First-principles data

- Cr₅Ba₅O₁₄ in P-3m1, (0001) surface, terminated by BaO (out of BaO₂) over Cr: r2SCAN electron work function 1.8 eV
- Pb15TiO17 in Pmm2: r2SCAN+rVV10 first-neighbor distance r(Ti–O) 1.73 angstrom, first-neighbor distance r(Pb–O) 2.29 angstrom
- sinoite (Si₂ON₂), Sb(Si) center: HSE06 E_ZPL (electron capture, initial charge 0) 3.31 eV, reorganisation energy λ for electron capture by a centre of charge 0 1.36 eV, average phonon energy for electron capture in charge state 0 81 meV, lower-bound Huang-Rhys factor for capture of an electron by the defect with charge 0 16.8, classical barrier height Eb for radiationless electron capture at defect charge 0 0.70 eV, vertical emission energy for radiative electron capture by the 0 state 1.95 eV
- C₂₂H₁₈CuLu₂N₂O₁₈ in P-1, (01-2) surface, terminated by 2 H over H (out of HO), half a plane of C, O (out of HO), O and C₃H: r2SCAN+rVV10 energy of the lowest unoccupied surface state below the CBM 0.20 eV, mean in-plane tensile surface stress 0.1 N/m